First-principles data

With DFT (PBEsol), we obtain for the neutral potassium vacancy in trigonal K2MgCoH6 (No. 147) (supercell size: 30 atoms, reference: pure elements) a formation energy of 0.53 eV. Calculations on neutral tin on the germanium site (next to 1 Ge and 3 Sn) in triclinic ordered Sn0.4375Ge0.3125Si0.25 (No. 1) (supercell size: 32 atoms, reference: pure elements) with SCAN+rVV10 (remark: doubtful: it includes the strain energy of another functional's geometry) yield a formation energy of 0.12 eV. Calculations on neutral magnesium on the tin site in monoclinic MgGa2SnN4 (No. 6) (supercell size: 32 atoms, reference: pure elements) with r2SCAN meta-GGA yield a formation energy of 1.29 eV. With r2SCAN meta-GGA, we obtain for the neutral yttrium vacancy (next to 1 Bi and 5 Te) in tetragonal Y4BiTe3 (No. 139) (supercell size: 40 atoms, reference: pure elements) a formation energy of 0.38 eV. Calculations on a neutral Ir-on-Al antisite in Ir7Al (Fm-3m) (32-atom cell, Al-rich) with HSE06 hybrid DFT (remark: doubtful: it includes the strain energy of another functional's geometry) yield a formation energy of 2.57 eV. With DFT (PBEsol), we obtain for the neutral carbon interstitial in hexagonal BaIr (No. 194) (32-atom simulation cell, Ba-rich chemical potentials) (remark: doubtful) a formation energy of 1.14 eV. Calculations on the neutral aluminum vacancy (next to 9 Al, 2 La and 1 Pd) in triclinic LaPdAl11 (No. 2) (supercell size: 26 atoms, reference: pure elements) with HSE06 hybrid DFT (remark: doubtful: it includes the strain energy of another functional's geometry) yield a formation energy of 0.51 eV. With PET-OMAD-S (machine-learned potential), we obtain for the neutral palladium vacancy (next to 2 Ag and 6 Sn) in monoclinic Pd2AuAgSn4 (No. 10) (supercell size: 32 atoms, reference: pure elements) a formation energy of 1.51 eV.